According to r2SCAN meta-GGA, half-Heusler ZrIrAs has a strongest infrared line of 220 cm-1, a strongest infrared line's intensity of 369 km/mol, a total infrared intensity of 701 km/mol and a highest polar longitudinal frequency of 238 cm-1. According to r2SCAN meta-GGA, HfAs2O7 in C2/c has a strongest infrared line of 847 cm-1, a strongest infrared line's intensity of 2106 km/mol, a total infrared intensity of 8734 km/mol and a highest polar longitudinal frequency of 1011 cm-1. According to r2SCAN meta-GGA, BaZn(SeO3)2 in P21/c has a strongest infrared line of 672 cm-1, a strongest infrared line's intensity of 1063 km/mol, a total infrared intensity of 4469 km/mol and a highest polar longitudinal frequency of 864 cm-1. At the r2SCAN and HSE06 level, K2PbCu(NO2)6 in Fmmm shows a strongest infrared line of 1343 cm-1, a strongest infrared line's intensity of 1499 km/mol, a total infrared intensity of 7692 km/mol and a highest polar longitudinal frequency of 1396 cm-1. According to r2SCAN meta-GGA, CaZn2F6 in P-31m has a strongest infrared line of 332 cm-1, a strongest infrared line's intensity of 1053 km/mol, a total infrared intensity of 2122 km/mol and a highest polar longitudinal frequency of 491 cm-1. According to r2SCAN meta-GGA, Pb3ZrTi2O9 in Pmm2 has a strongest infrared line of 178 cm-1, a strongest infrared line's intensity of 4007 km/mol, a total infrared intensity of 21438 km/mol and a highest polar longitudinal frequency of 822 cm-1. At the r2SCAN+rVV10 and r2SCAN level, SrCaSe2 in R-3m shows a strongest infrared line of 170 cm-1, a strongest infrared line's intensity of 608 km/mol, a total infrared intensity of 984 km/mol and a highest polar longitudinal frequency of 255 cm-1. At the r2SCAN meta-GGA level, La3GaO6 in Cmc21 shows a strongest infrared line of 286 cm-1, a strongest infrared line's intensity of 1195 km/mol, a total infrared intensity of 8187 km/mol and a highest polar longitudinal frequency of 644 cm-1. According to r2SCAN meta-GGA, BaAlTaO5 in C2/c has a strongest infrared line of 552 cm-1, a strongest infrared line's intensity of 1568 km/mol, a total infrared intensity of 9452 km/mol and a highest polar longitudinal frequency of 823 cm-1. At the r2SCAN+rVV10 and r2SCAN level, Ca4Se3S in P4/mmm shows a strongest infrared line of 199 cm-1, a strongest infrared line's intensity of 850 km/mol, a total infrared intensity of 2702 km/mol and a highest polar longitudinal frequency of 313 cm-1. At the r2SCAN+rVV10 and r2SCAN level, Pd(NO3)2 in P21/c shows a strongest infrared line of 1190 cm-1, a strongest infrared line's intensity of 2820 km/mol, a total infrared intensity of 5882 km/mol and a highest polar longitudinal frequency of 1573 cm-1. At the r2SCAN+rVV10 and r2SCAN level, BaGaAlTe4 in P4/nbm shows a strongest infrared line of 333 cm-1, a strongest infrared line's intensity of 487 km/mol, a total infrared intensity of 1612 km/mol and a highest polar longitudinal frequency of 354 cm-1. According to r2SCAN+rVV10 and r2SCAN, BaCaMgSb2 in Cmc21 has a strongest infrared line of 171 cm-1, a strongest infrared line's intensity of 339 km/mol, a total infrared intensity of 1299 km/mol and a highest polar longitudinal frequency of 272 cm-1. According to r2SCAN meta-GGA, LaZr3F15 in R3m has a strongest infrared line of 541 cm-1, a strongest infrared line's intensity of 1776 km/mol, a total infrared intensity of 8701 km/mol and a highest polar longitudinal frequency of 659 cm-1. At the r2SCAN meta-GGA level, SrBi2HfO6 in R3 shows a strongest infrared line of 226 cm-1, a strongest infrared line's intensity of 1886 km/mol, a total infrared intensity of 10287 km/mol and a highest polar longitudinal frequency of 634 cm-1. According to r2SCAN+U and HSE06, La2ZnMnO6 in C2/m has a strongest infrared line of 423 cm-1, a strongest infrared line's intensity of 1209 km/mol, a total infrared intensity of 9755 km/mol and a highest polar longitudinal frequency of 698 cm-1.